Lu3O3(BO3) [P-1, #2]; GGA-PBE; magnetic moment: 0.0 μB per atom
InAlP2 [Pna2_1, #33]; r²SCAN; magnetic moment: 0.0 μB per atom
hexagonal Eu2O3; r2SCAN+rVV10; magnetic moment: 2.4 μB per atom
FeSnSe2 [P4/nmm, #129]; GGA-PBE; magnetic moment: 0.0 μB per atom